Q: What does optB88-vdW//rev-vdW-DF2 give for *SiCl3OCH3 → *SiCl2OCH3 + *Cl on NbSi2(10-12) (Si-terminated) (remark: the same calculation in rev-vdW-DF2 missed its lab check; DFT didn't follow the whole path)?
A: The Ea from the adsorbed reactant is 0.53 eV and the ETS relative to the gas-phase reactant is -0.10 eV.